VS2Cl2 in P-1, No. 2, (011)-oriented surface
functional: r2SCAN+D4
surface energy: 0.2 J/m²